When Si on O's site in HfZrO4 in Cmmm (on the 4g site with 1 Hf + 2 Zr neighbours at a mean 2.10 Å) is calculated with HSE06, the dNN(Si–O) at q = +6 is 1.63 Å, the off-centre displacement of the Si atom at charge +6 is 1.85 Å, the dNN(Si–O) at q = +4 is 1.69 Å, the off-centre displacement of the Si atom at charge +4 is 1.74 Å, the dNN(Si–O) at q = 0 is 1.77 Å and the off-centre displacement of the Si atom at charge 0 is 1.05 Å.
We ran r2SCAN on an interstitial Si atom (Si_{i}) in GaInZnO4 in No. 160 (remark: this charge state isn't settled) and found that its dNN(Si–O) at q = +2 is 1.69 Å.
We ran DD-RSH-CAM on Si at the O position (Si_{O}) in ordered PbZr0.5Ti0.5O3 in No. 160 (occupying the 9b position, with site-to-neighbor distances to 1 Ti and 1 Zr averaging 2.05 Å) and found that its dNN(Si–O) at q = +4 is 1.68 Å, its off-centre displacement of the Si atom at charge +4 is 1.99 Å, its dNN(Si–O) at q = +2 is 1.66 Å, its off-centre displacement of the Si atom at charge +2 is 1.40 Å, its dNN(Si–Ti) at q = -2 is 2.35 Å and its off-centre displacement of the Si atom at charge -2 is 0.25 Å.
When Si at the O position (Si_{O}) in monoclinic ZrO2 (4e site, 3 Zr + 1 O neighbors, mean distance 2.21 Å) is calculated with r2SCAN, the dNN(Si–O) at q = 0 is 1.76 Å, the off-centre displacement of the Si atom at charge 0 is 1.27 Å, the dNN(Si–Zr) at q = -2 is 2.44 Å and the off-centre displacement of the Si atom at charge -2 is 1.13 Å.
We ran HSE06 on Si at the O position (Si_{O}) in paratellurite (TeO2) (remark: this charge state isn't settled) and found that its dNN(Si–O) at q = -1 is 1.61 Å and its off-centre displacement of the Si atom at charge -1 is 1.90 Å.
When Si at the Li position (Si_{Li}) in LiNbO3-type TaLiO3 is calculated with r2SCAN (remark: this charge state isn't settled), the dNN(Si–O) at q = +2 is 1.78 Å and the off-centre displacement of the Si atom at charge +2 is 0.28 Å.
We ran DD-RSH-CAM on Si at the O position (Si_{O}) in YAG (Al5Y3O12) and found that its dNN(Si–O) at q = 0 is 1.84 Å, its off-centre displacement of the Si atom at charge 0 is 0.73 Å, its dNN(Si–Al) at q = -2 is 2.20 Å and its off-centre displacement of the Si atom at charge -2 is 0.66 Å.
We ran HSE06 on an interstitial Si atom (Si_{i}) in alpha-quartz GeO2 (remark: the guest may have taken a host atom's site; this charge state isn't settled) and found that its dNN(Si–O) at q = +4 is 1.58 Å and its dNN(Si–O) at q = +2 is 1.59 Å.
When Si at the O position (Si_{O}) in ferroelectric NbLiO3 in No. 161 is calculated with HSE06, the dNN(Si–O) at q = +6 is 1.78 Å, the off-centre displacement of the Si atom at charge +6 is 3.26 Å, the dNN(Si–O) at q = +4 is 1.79 Å, the off-centre displacement of the Si atom at charge +4 is 2.09 Å, the dNN(Si–O) at q = +2 is 1.67 Å and the off-centre displacement of the Si atom at charge +2 is 1.55 Å.
When an interstitial Si atom (Si_{i}) in wurtzite ZnO in No. 186 is calculated with r2SCAN, the dNN(Si–O) at q = +4 is 1.64 Å.
We ran DD-RSH-CAM on Si at the Ba position (Si_{Ba}) in tetragonal TiBaO3 (remark: the perfect host is probably unstable at 0 K) and found that its dNN(Si–O) at q = +2 is 1.67 Å, its off-centre displacement of the Si atom at charge +2 is 1.54 Å, its dNN(Si–O) at q = +1 is 1.77 Å, its off-centre displacement of the Si atom at charge +1 is 1.27 Å, its dNN(Si–O) at q = 0 is 1.78 Å and its off-centre displacement of the Si atom at charge 0 is 1.02 Å.
When Si at the O position (Si_{O}) in rhombohedral YOF is calculated with DD-RSH-CAM (remark: this charge state isn't settled), the dNN(Si–O) at q = +6 is 1.60 Å, the off-centre displacement of the Si atom at charge +6 is 2.41 Å, the dNN(Si–O) at q = +5 is 1.61 Å, the off-centre displacement of the Si atom at charge +5 is 2.36 Å, the dNN(Si–O) at q = +2 is 1.75 Å and the off-centre displacement of the Si atom at charge +2 is 1.73 Å.
We ran DD-RSH-CAM on Si at the Sr position (Si_{Sr}) in cubic TiSrO3 in No. 221 (remark: the perfect host is probably unstable at 0 K) and found that its dNN(Si–O) at q = +2 is 1.63 Å, its off-centre displacement of the Si atom at charge +2 is 1.35 Å, its dNN(Si–O) at q = 0 is 1.80 Å and its off-centre displacement of the Si atom at charge 0 is 0.97 Å.
When Si at the Hf position (Si_{Hf}) in monoclinic HfO2 in No. 14 is calculated with r2SCAN, the dNN(Si–O) at q = -2 is 1.78 Å and the off-centre displacement of the Si atom at charge -2 is 0.47 Å.
We ran DD-RSH-CAM on Si at the Be position (Si_{Be}) in wurtzite BeO in No. 186 and found that its dNN(Si–O) at q = +2 is 1.62 Å, its off-centre displacement of the Si atom at charge +2 is 0.02 Å, its dNN(Si–O) at q = 0 is 1.70 Å, its off-centre displacement of the Si atom at charge 0 is 0.38 Å, its dNN(Si–O) at q = -2 is 1.82 Å and its off-centre displacement of the Si atom at charge -2 is 0.51 Å.
When Si at the O position (Si_{O}) in rutile TiO2 is calculated with r2SCAN, the dNN(Si–O) at q = +6 is 1.62 Å, the off-centre displacement of the Si atom at charge +6 is 1.68 Å, the dNN(Si–O) at q = +3 is 1.69 Å and the off-centre displacement of the Si atom at charge +3 is 1.59 Å.